DFT results

## CHC on Ru(0001), 1.02 nm² cell
optB88-vdW//rev-vdW-DF2 results
average formation energy per adsorbate at a coverage of 7.9 nm⁻², relative to gas-phase CH₄ and H₂: 2.72 eV

## reduced-density amorphous InGaZnO₄ (ρ = 4.75 g cm⁻³), O atom (neighbours In at 2.10 Å (which has 5 O), In at 2.11 Å (5 O), In at 2.14 Å (4 O); 2.19 Å from the defect) at an O vacancy holding one H (charge -1; as H on metal; the missing O was bonded to 3 In; nearest metals In at 2.0 Å, In at 2.2 Å, In at 2.3 Å, Ga at 3.2 Å and Zn at 3.6 Å)
r2SCAN ΔSCF results
remark: not checked against measurements; a learned potential made the glass; it may ionize in a larger cell; metals trap two of the electrons, and in HSE06 such forms are almost never as stable as charge +1; without the cell's charged background, about 0.2 eV higher per unit of positive charge
O 1s binding energy relative to the average for oxygen in the defect-free film: -1.27 eV

## α-quartz SiO2(0001) with 9.7 geminal silanols per nm², after adsorbing 0.7 HCl per nm², 1.44 nm² cell
r2SCAN+rVV10 results
change in vacuum level on surface modification, aligned to the potential in the slab interior: 0.14 eV

## originally adsorbate-free Si(100) with buckled dimer rows in p(2×2) order, with 6.8 HF nm⁻² added by adsorption, 1.18 nm² cell
r2SCAN+rVV10 results
remark: a rebuilt layer, which a real surface needn't reach
average Bader atomic charge before the modification, for lifted surface Si bonded to 3 of the added F: -0.35 e
post-modification mean Bader charge, lifted surface Si bonded to 3 added F: 2.14 e

## amorphous mixed oxide of indium, gallium and zinc in the atomic proportions 3:1:2, O atom (bonded to 1 In, 1 Ga and 1 Zn; 2.85 Å from the defect) at an O vacancy holding one H (charge -1; as H on metal; the missing O was bonded to 2 In and 1 Ga; nearest metals Ga at 1.8 Å, In at 2.2 Å, In at 2.4 Å, Ga at 3.4 Å and Zn at 3.5 Å)
LAK on r2SCAN geometries results
remark: such values missed their lab check; a learned potential made the glass; it may ionize in a larger cell; metals trap two of the electrons, and in HSE06 such forms are almost never as stable as charge +1
¹⁷O quadrupolar coupling constant C_Q: 4.81 MHz

## Bi segregant at the Σ11 (113)[11̄0] STGB in fcc Cu, one solute atom per 0.85 nm²
RPBE results
remark: only its sign in r2SCAN was checked against measurements
Rice-Wang change in cleavage work per impurity atom (negative when embrittling), impurity at its minimum-energy site on either cleaved surface: -2.00 eV

## clean CoSi₂(111) surface with Si–Co–Si trilayer termination, intact adsorbed AsH3, coverage 0.91 per nm²
r2SCAN on r2SCAN+rVV10 geometries results
work function of the adsorbate-covered surface: 4.65 eV

## reaction Al(iPr-amd)(C2H5)* → Al(iPr-amd)* + C2H5* on Al/Co-terminated CoAl(110), iPr-amd: N,N'-diisopropylacetamidinate
RPBE//rev-vdW-DF2 results
remark: the top lies below the separated reactants or products
energy barrier for the surface reaction from the adsorbed initial state: -0.10 eV

## gas-phase reaction Al(EtCp)I2 → Al(cyclo[C(CH2)CHCHCHCH])I2 + CH3
r2SCAN+rVV10//PBE0-D3(BJ) results
remark: not checked against measurements
ΔH_298K of reaction: 294.6 kJ/mol

## initially bare rutile TiO2(110), after adsorbing 7.8 HCl per nm², 1.15 nm² cell
r2SCAN+rVV10 results
remark: a rebuilt layer, which a real surface needn't reach; from a provisional projection; sensitive to the slab's thickness
ICOHP_avg,before of retained O–Ti back bonds for surface O that ends up bonded to 1 added H: -6.06 eV
back-bond strength as mean ICOHP after modification, intact O–Ti bonds of surface O bonded to 1 added H: -4.15 eV

## amorphous Ga-Zn mixed oxide with a molar Ga-to-Zn ratio of 5:1, O atom (bonded to 2 Ga and 1 Zn; to 2 Ga and 2 Zn without the defect; 2.38 Å from the defect) at interstitial H (charge +1; as a hydroxyl; nearest metals Ga at 2.5 Å, Ga at 2.5 Å, Zn at 2.5 Å, Zn at 2.5 Å and Ga at 2.6 Å)
HSE06 on r2SCAN geometries results
remark: such values missed their lab check; a learned potential made the glass; includes a lasting rearrangement of the glass; the sign means little, as η is near 1
¹⁷O quadrupolar coupling constant C_Q: -4.30 MHz

## bare molybdenum(110), tricarbonyl(cycloheptatriene)molybdenum adsorbed on a full inhibitor layer of pyridine (bound by pyridine → C5H4N* + ½ H2; 4.6 per nm²), 1.54 nm² cell, gas at 10 Pa
transition-state theory on optB88-vdW//r2SCAN+rVV10 results
remark: not checked against measurements; with estimated vibrations
log₁₀ of the equilibrium fractional surface coverage of the undissociated molecule at 250 °C, reactions excluded: -7.8

## bare β-Si3N4(0001), reaction Si2Cl6 → SiCl3* + SiCl3* (dissociative adsorption; SiCl3 = trichlorosilyl), 1.50 nm² cell
transition-state theory on rev-vdW-DF2//r2SCAN+rVV10 results
remark: r2SCAN+rVV10 missed its lab check on barriers
common logarithm of the rate coefficient in s⁻¹ for reaction from the adsorbed state at T = 100 °C: -8.2
common logarithm of the rate coefficient in s⁻¹ for reaction from the adsorbed state at T = 200 °C: -3.7
common logarithm of the rate coefficient in s⁻¹ for reaction from the adsorbed state at T = 300 °C: -0.7
common logarithm of the rate coefficient in s⁻¹ for reaction from the adsorbed state at T = 400 °C: 1.4

## amorphous Al2O3 with 7.2 OH per nm², reaction SiMe3(NEt2) → SiMe3* + NEt2* (SiMe3(NEt2) = (diethylamino)trimethylsilane), 1.11 nm² cell, gas at 10 Pa
transition-state theory on optB88-vdW//r2SCAN+rVV10 results
remark: r2SCAN+rVV10 missed its lab check on sticking probabilities; one patch of a glass that a learned potential made; the product can fall back, so it assumes a further step that takes 1 s; the slab has a lower form; with estimated vibrations
log10 of the net turnover frequency in s⁻¹ at 150 °C, neglecting competing reactions: -9.5
log10 of the net turnover frequency in s⁻¹ at 250 °C, neglecting competing reactions: -8.4
log10 of the net turnover frequency in s⁻¹ at 350 °C, neglecting competing reactions: -8.9
log10 of the net turnover frequency in s⁻¹ at 450 °C, neglecting competing reactions: -10.0

## ZrO₂:La,Al (antipolar Pbca, La = 6.25% of cations, Al = 6.25% of cations, compensating V_O = 3.12% of O sites), stress-free, one quasi-random Zr28La2Al2O62 cell
r²SCAN results
remark: not checked against measurements; the polar phase is strongly distorted
total energy difference with respect to the polar Pca2_1 polymorph: -0.7 meV per formula unit

## gaseous SiMe3(GeH3)
PBE0-D3(BJ) results
permanent dipole moment: 1.51 D
highest occupied molecular orbital (HOMO) energy: -7.45 eV
calculated frontier orbital energy gap: 7.11 eV
ZPE: 351.8 kJ/mol
S° at T = 298 K: 403 J/(mol K)
ω of the strongest IR band (harmonic): 2117 cm-1

## t-phase Hf₀.₅Zr₀.₅O₂ (P42/nmc) with 9.38% Pb (cation-site basis) and 4.69% compensating O vacancies (O-site basis), stress-free, one quasi-random Zr15Hf14Pb3O61 cell
r2SCAN+rVV10 results
remark: the tetragonal cell is distorted, and is tetragonal only on average
effective coordination number (ECN) of Pb: 6.0
mean interatomic distance from Pb to its bonded neighbors: 2.471 Å
effective coordination number (ECN) of Hf: 6.4
mean interatomic distance from Hf to its bonded neighbors: 2.119 Å
effective coordination number (ECN) of Zr: 6.7
mean interatomic distance from Zr to its bonded neighbors: 2.153 Å

## freestanding (011)-oriented HfO₂ thin film 8 cation layers thick, cut from the ferroelectric orthorhombic Pca2_1 phase, polar axis c, at -1.5% biaxial strain, with 1 × (OH⁻ added on the positive face and H⁺ added on the negative face) per 36 Å² cell
r2SCAN+rVV10 results
remark: not checked against measurements
cation layer 1–2 spacing (numbering from the +P face): 1.421 Å
cation layer 2–3 spacing (numbering from the +P face): 1.982 Å
cation layer 3–4 spacing (numbering from the +P face): 1.753 Å
cation layer 4–5 spacing (numbering from the +P face): 1.838 Å
cation layer 5–6 spacing (numbering from the +P face): 1.770 Å
cation layer 6–7 spacing (numbering from the +P face): 1.873 Å

## clean (111) surface of rhodium, surface Rh atom (bonded to H and 9 Rh, and to Si of the adsorbate; 0.1 Å above the adsorbate-free surface's top heavy atom; one of 2 alike) beside reacted SiH2Cl2 (split into Cl2Si (on Rh) and 2 × H (on Rh)), coverage 1.01 per nm²
r2SCAN on r2SCAN+rVV10 geometries results
remark: other products may be lower
ground-state Bader charge of Rh: -0.37 e
Bader charge on Rh in the core-hole state, including the charge of the hole: -0.41 e

## bond scission of adsorbed Nb(CH₃O)₅ that gives Nb(CH₃O)₄* and CH₃O* on the Si-terminated (101̄2) surface of NbSi₂
harmonic transition-state theory on optB88-vdW//rev-vdW-DF2 results
remark: the same calculation in rev-vdW-DF2 missed its lab check on barriers; the saddle has no imaginary mode on a rigid slab
base-10 logarithm of the forward reaction rate constant in s⁻¹ at 200 °C: 12.1
base-10 logarithm of the forward reaction rate constant in s⁻¹ at 300 °C: 12.3
base-10 logarithm of the forward reaction rate constant in s⁻¹ at 400 °C: 12.5
log10 of the reverse rate coefficient in s⁻¹ per surface site at 300 °C, for unit coverages of the reacting species: 7.4
log10 of the reactive sticking probability at 300 °C: 0.0

## water-induced Ge–H bond scission in the Ge(GeH₃)₂(OH)–H cluster model of Ge in aqueous media, 3 further explicit waters, in pure water, direct path with no adduct
LC-ωPBE-D3(BJ)/SMD//B3LYP-D4 results
remark: this method missed its lab check
ΔG_RC relative to isolated reactants (T = 25 °C): 11.1 kJ/mol
Gibbs energy of the activated complex minus that of the isolated reactants at 25 °C (Ge–O formation and Ge–H rupture with 3-fold hydrogen transfer): 160.7 kJ/mol
ΔG_PC relative to isolated reactants (T = 25 °C): -2.1 kJ/mol

## CH₃(ads) on RhAl(110) with Al/Rh termination
r2SCAN+rVV10//rev-vdW-DF2 results
remark: the same calculation in rev-vdW-DF2 missed its lab check
surface binding energy of the adsorbate, E_b (negative if bound): -1.90 eV
formation energy relative to CH₄(g) and H₂(g): 0.44 eV

## bare TiN(100), reaction MoO2Cl2 → MoO2Cl2* (between the inhibitors) at a full inhibitor layer of acetylacetone (enol) (bound by Hacac → C5H7O2* + ½ H2; 3.4 per nm²), less one molecule per cell,, 1.78 nm² cell
r2SCAN+rVV10 results
remark: not checked against measurements; the top may be a constrained point on the way into the layer
E_TS relative to the separated reactants: -1.09 eV

## Ge + Re system (two neutral atoms in free space), lowest electronic state found, spin-unrestricted
scalar-relativistic r2SCAN results
N↑ − N↓ at 0.8 Å separation: 1
N↑ − N↓ at 0.9 Å separation: 1
N↑ − N↓ at 1 Å separation: 1
N↑ − N↓ at 1.1 Å separation: 1
N↑ − N↓ at 1.2 Å separation: 1
N↑ − N↓ at 1.3 Å separation: 3